* hexagonal Pb3S2Se (space group P63/mmc): r²SCAN orientationally averaged effective hole mass (harmonic average) 0.281 m₀
* Cs2Rb2AuBr2Cl (space group P2/m): r²SCAN (remark: doubtful) orientationally averaged effective hole mass (harmonic average) 1.946 m₀
* trigonal CsSnBiBr6 (space group P-31c): LDA orientationally averaged effective hole mass (harmonic average) 7.984 m₀
* C14H8Se2 (space group P21/c): HSE06+D3(BJ) (remark: doubtful) orientationally averaged effective hole mass (harmonic average) 3.269 m₀
* orthorhombic MnZn3Te2Se2 (space group Cmm2): LDA (remark: not the ground state) orientationally averaged effective hole mass (harmonic average) 0.268 m₀, maximum local spin moment 4.350 μB
* monoclinic Sr2Ni3O8 (space group C2/m): BEEF-vdW (remark: doubtful) orientationally averaged effective hole mass (harmonic average) 3.181 m₀
* tetragonal LaKF4 (space group P4/mmm): PBEsol (remark: doubtful) orientationally averaged effective hole mass (harmonic average) 2.618 m₀
* SrCa2Ga4O9 (space group R32): r²SCAN (remark: doubtful) orientationally averaged effective hole mass (harmonic average) 1.605 m₀
* orthorhombic CI3F (space group Pnma), keeping the CBr3F lattice: rVV10 (remark: doubtful) orientationally averaged effective hole mass (harmonic average) 0.673 m₀
* anatase TiO2: rev-vdW-DF2 orientationally averaged effective hole mass (harmonic average) 1.446 m₀ [measured: hole mass 0.8 m_e (anatase)]
* rhombohedral KLaS2 (space group R-3m): TASK orientationally averaged effective hole mass (harmonic average) 0.949 m₀
* triclinic Sb2S7 (space group P-1): r²SCAN+D3(BJ) (remark: doubtful) orientationally averaged effective hole mass (harmonic average) 1.906 m₀
* ilmenite-type ZnTiO3, biaxially strained by +2% in the (0001) plane: r²SCAN (remark: doubtful) orientationally averaged effective hole mass (harmonic average) 1.561 m₀
* Ba2PbZr3O9 (space group C2), +1.2% biaxial strain in the (100) plane: LDA orientationally averaged effective hole mass (harmonic average) 1.391 m₀
* monoclinic C2H6Hg (space group P21/c): mTASK (remark: doubtful) orientationally averaged effective hole mass (harmonic average) 2.634 m₀
* tetragonal CaSnN2 (space group P4/nmm): r²SCAN (remark: doubtful) orientationally averaged effective hole mass (harmonic average) 0.659 m₀
* C11H24Cl6In2Te2 (space group P-1): PBEsol+D3(BJ) orientationally averaged effective hole mass (harmonic average) 4.600 m₀
* C6H3Cl2NO2 (space group P21/m), at 4 GPa: AM05 orientationally averaged effective hole mass (harmonic average) 3.401 m₀
* Hf2SnSSe5 (space group P3m1), -1% biaxial strain in the (0001) plane: MGGAC orientationally averaged effective hole mass (harmonic average) 0.327 m₀
* NaScSn2O6 (space group R3): TASK orientationally averaged effective hole mass (harmonic average) 3.606 m₀
* rhombohedral Al6BP7 (space group R3m): r²SCAN orientationally averaged effective hole mass (harmonic average) 0.387 m₀
* C5H5BrClN (space group Pca21), at 2 GPa: rVV10 orientationally averaged effective hole mass (harmonic average) 2.908 m₀
* Sn3S4Se2, 2D sheet, both in-plane lattice constants changed by +3%: r²SCAN orientationally averaged effective hole mass (harmonic average) 0.463 m₀, strain energy 19.19 meV per atom, average in-plane stress (tensile positive) 2.429 N/m
* rhombohedral PbIn2SnO6 (space group R-3): HSE06 (remark: doubtful: two programs disagree under PBEsol) orientationally averaged effective hole mass (harmonic average) 1.321 m₀
* tetragonal Na3TaSe4 (space group I-42m), keeping the Na3TaS4 lattice: PBEsol orientationally averaged effective hole mass (harmonic average) 1.829 m₀
* monoclinic LuYO4 (space group Cm): TM orientationally averaged effective hole mass (harmonic average) 2.042 m₀
* monoclinic C9H3Cl2NO2S (space group C2/c), external pressure of 4.5 GPa: r²SCAN+D4 (remark: doubtful) orientationally averaged effective hole mass (harmonic average) 3.577 m₀
* NbF5 (space group P4/n), at 6 GPa: EV93 (remark: doubtful) orientationally averaged effective hole mass (harmonic average) 5.835 m₀
* α-PbO (space group P4/nmm), +2% uniaxial strain along [100], other dimensions held: rVV10 (remark: doubtful) orientationally averaged effective hole mass (harmonic average) 2.345 m₀
* cubic Na3SbO4 (space group P-43n): vdW-DF3-opt2 orientationally averaged effective hole mass (harmonic average) 3.174 m₀
* C6H18B3Cl6N3Ge3 (space group R3c): LDA (remark: doubtful) orientationally averaged effective hole mass (harmonic average) 4.855 m₀
* K4OBr2 (space group I4/mmm): PBEsol (remark: doubtful) orientationally averaged effective hole mass (harmonic average) 1.427 m₀